DFT results

Nb$_4$TaSi$_3$ in C2/c, neutral point defect Ta$_{Nb}$, 32-atom supercell by DFT-PBEsol → mean density of states in a window of roughly ±0.4 eV centred on E$_F$ 0.547 states/eV per atom
RhY$_2$Mg in P4/mmm, point defect Ca$_{Mg}$, sublattice concentration 1/8 by DFT-PBEsol → mean density of states in a window of roughly ±0.4 eV centred on E$_F$ 0.818 states/eV per atom
Mg3Y3Cu2Ga in P-62m, Li substituting for Mg, 1 in 9 by r2SCAN+D3(BJ)-ATM → mean density of states in a window of roughly ±0.4 eV centred on E$_F$ 0.659 states/eV per atom
Al$_2$ZnPdSc$_4$ in R$\bar{3}$m, neutral point defect Zn$_{Sc}$ (next to 4 Al, 3 Pd and 1 Zn), 32-atom supercell by hybrid DFT (HSE06) → mean density of states in a window of roughly ±0.4 eV centred on E$_F$ 0.422 states/eV per atom
CuCr$_2$N in Pmmn by DFT (LDA) (remark: doubtful: the average over energy may be far from the value at the Fermi level itself, and can even change the other way) → mean density of states in a window of roughly ±0.4 eV centred on E$_F$ 0.804 states/eV per atom
AlTi$_4$CNO in Imm2 by vdW-DF-C09 → mean density of states in a window of roughly ±0.4 eV centred on E$_F$ 0.310 states/eV per atom
Al$_2$Ga$_8$N$_4$As$_3$P$_3$ in Pm by DFT-PBEsol → mean density of states in a window of roughly ±0.4 eV centred on E$_F$ 0.094 states/eV per atom, formation energy referenced to the R3m phases of Ga$_4$AlN$_2$P$_3$ and Ga$_4$AlN$_2$As$_3$ 4.269 meV atom⁻¹
AlHf$_2$N MAX phase by DFT-PBEsol → mean density of states in a window of roughly ±0.4 eV centred on E$_F$ 0.337 states/eV per atom
WAl5 in P6322, Pb substituting for Al (site 1 of 3), 1 in 40 by DFT (LDA) → mean density of states in a window of roughly ±0.4 eV centred on E$_F$ 0.205 states/eV per atom
NbRb$_2$F$_6$ in P$\bar{3}$m1 by hybrid DFT (HSE06) → mean density of states in a window of roughly ±0.4 eV centred on E$_F$ 0.275 states/eV per atom
Cr$_2$MnGeTe$_6$ in R3, point defect Pb$_{Cr}$ (site 1 of 2), sublattice concentration 1/6 by MGGAC → mean density of states in a window of roughly ±0.4 eV centred on E$_F$ 0.324 states/eV per atom, near-E$_F$ spin polarization 46.02 %, net spin magnetic moment per cell 24.03 μ_B, largest single-site spin moment (m$_{max}$) 3.882 μ_B
In$_9$Zr$_2$ in P$\bar{3}$, neutral point defect v$_{In}$ (11-fold site), 33-atom supercell by DFT-PBEsol → mean density of states in a window of roughly ±0.4 eV centred on E$_F$ 0.413 states/eV per atom
ZrSc$_2$S$_3$ in P6$_3$/mmc, neutral point defect v$_{Zr}$, 36-atom supercell by DFT-PBEsol → mean density of states in a window of roughly ±0.4 eV centred on E$_F$ 0.484 states/eV per atom
ScTiPd2 in P4/mmm, neutral Pd vacancy, 32-atom cell by HISS → mean density of states in a window of roughly ±0.4 eV centred on E$_F$ 0.610 states/eV per atom
NbTaGe in Pnma by BEEF-vdW → mean density of states in a window of roughly ±0.4 eV centred on E$_F$ 0.406 states/eV per atom
AgAu in P$\bar{3}$m1, neutral point defect v$_{Ag}$, 36-atom supercell by r2SCAN+rVV10 (remark: doubtful) → mean density of states in a window of roughly ±0.4 eV centred on E$_F$ 0.318 states/eV per atom